compound, space group, case, functional, remark, result
H2 on Mo(110) with 8.9 preadsorbed Cl atoms per nm², -, surface cell area 1.12 nm², optB88-vdW//rev-vdW-DF2, the same calculation in rev-vdW-DF2 missed its lab check on clean surfaces; it may split as it lands; it binds differently on the clean surface, adsorption energy penalty vs. the clean surface (positive = weaker binding) 0.29 eV
amorphous HfO2 with 6.7 OH/nm², -, "MoO2Cl2 adsorbed on a full inhibitor layer of butanethiol (bound by BuSH + OH* → C4H9S* + H2O; 3.3 per nm²), 1.19 nm² supercell", optB88-vdW//r2SCAN+rVV10, not checked against measurements; includes a rearrangement of the surface; one patch of a glass that a learned potential made, "molecular E_ads, negative for exothermic adsorption -1.24 eV"
the gas-phase dissociative ionization e⁻ + HCOCl → ClCO + H⁺ + 2 e⁻, -, -, r2SCAN-D4//ωB97X-D3(BJ), not checked against measurements, thermochemical threshold at 0 K 17.34 eV
Ca2Cu6P5, #139, r2SCAN-relaxed structure, HSE, -, "resistivity–mean free path product for transport along a, constant-λ approximation 29.0 ×10⁻¹⁶ Ω m²; ρ₀λ product along c (constant mean free path approximation) 58.6 ×10⁻¹⁶ Ω m²; resistivity scaling figure of merit ρλ (constant-λ approximation, from orientation-averaged σ) 34.8 ×10⁻¹⁶ Ω m²"
the gas-phase reaction Hf(MeCp)Et3 → Hf(MeCp)HEt2 + C2H4, -, -, transition-state theory on CCSD(T)//ωB97M-V, not checked against measurements; the saddle lies below the separated products, log10[k∞(200 °C)/s⁻¹] -0.6; log10[k∞(300 °C)/s⁻¹] 1.6; log10[k∞(400 °C)/s⁻¹] 3.2
Zr3Cu4Si6, I4/mmm, r2SCAN structure, r2SCAN + Boltzmann transport with a constant mean free path, not checked against measurements, "three-axis average of the transverse orbital MR at a field-mean free path product of 100 T nm 3.5 %; three-axis average of the transverse orbital MR at a field-mean free path product of 1000 T nm 82 %; longitudinal orbital MR ratio [ρ(B) − ρ(0)]/ρ(0) at Bℓ = 100 T nm, three-axis mean 1.6 %; longitudinal orbital MR ratio [ρ(B) − ρ(0)]/ρ(0) at Bℓ = 1000 T nm, three-axis mean 22 %"
amorphous InGaZnO4 of low density (4.75 g/cm³), -, "O atom (bonded to 1 In and 2 Ga at 1.84 to 2.28 Å), defect-free, quenched sample 2", LAK on r2SCAN geometries, such values missed their lab check; a learned potential made the glass, ¹⁷O C_Q 4.23 MHz
oxidative addition reaction RhCl(CO) + SiH2Cl2 → Rh(SiH2Cl)Cl2(CO) in the gas phase, -, -, r2SCAN-D4//ωB97X-D3(BJ), the same calculation in ωB97M-V missed its lab check on activation energies, transition-state enthalpy relative to the separated reactants at 298 K for the triplet pathway 8.7 kJ mol⁻¹
O2/Ir(111) with 1.9 EtCp nm⁻² preadsorbed, -, surface cell area 1.61 nm², rev-vdW-DF2, -, nearest surface Ir distance from adsorbate O 1.99 Å; adsorbate O–O bond length 1.44 Å
SiO2(101) surface in the α-cristobalite phase with a silanol number of 4.9 OH/nm² (single silanols), -, "etch step (*O)3Si(OCH3) + HF(g) + H2O(g) → (*O)2SiF(OCH3) + *OH + H2O(g) (HF breaking the Si-O back bond, with H2O as the proton's relay), 1.63 nm² surface cell", HSE06-D3(BJ)//r2SCAN+rVV10, -, "calculated HOMO–LUMO gap of the thin slab before the step, including surface states 7.31 eV; E_HOMO − E_vac of the slab before reaction -8.57 eV; E_LUMO − E_vac of the slab before reaction -1.26 eV; calculated band gap Eg of the thin slab after reaction (surface states included, any gas-phase product removed) 7.47 eV; vacuum-aligned highest occupied level of the product slab, free of gaseous products -8.68 eV; E_LUMO of the reacted slab (E_vac = 0, any gas product removed) -1.21 eV"
bare Ru(0001), -, "surface Ru atom (bonded to 9 Ru, and to O of the adsorbate; level with the adsorbate-free surface's top heavy atom; one of 2 alike) beside intact adsorbed MeSO3H, coverage 0.99 per nm²", RPBE ΔSCF on r2SCAN+rVV10 geometries, "its lab check passed, but had no case like this; at best metastable, as a reacted form is lower", "Ru 3d5/2 BE (vs. EF, one-point calibration to experiment) 279.76 eV; ΔBE(Ru 3d5/2) vs. the substrate peak -0.24 eV"
reaction Al(OAc)(g) + e⁻ → Al⁺(g) + OAc(g) + 2e⁻, -, -, CCSD(T)//ωB97X-D3(BJ), not checked against measurements, thermochemical threshold at 0 K 11.40 eV
elementary step WO(N(CH3)2)* → W(N(CH3)2)* + O* over W(110), -, -, rev-vdW-DF2, this method missed its lab check, barrier height from the adsorbed reactant to the transition state 1.18 eV
elementary step SiF3* + * → SiF2* + F* on NiSi2(111) with Si termination, -, -, optB88-vdW//rev-vdW-DF2, the same calculation in rev-vdW-DF2 missed its lab check, barrier height from the adsorbed reactant to the transition state 1.07 eV
interstitial H near SiO2 on Si-strained Si0.5Ge0.5(001), -, "amorphous SiO2 layer, 5.6 Å away from interface 1, bonded to 1 oxygen when the charge is +1 and to 1 silicon when it is -1", HISS, one site in one model; its depth differs with its charge; the same calculation in HSE06 missed its lab check, "Et − Ev (+1/-1), Si0.5Ge0.5 0.64 eV"
V_S+V_S pair on adjacent sites of one surface sublayer in unsupported monolayer 1T-HfS2, -, -, HSE, a further charge may be stable, charge state with the lowest formation energy at midgap EF 2 e; highest accessible stable charge state q 2 e; minimum stable charge state 0.00 e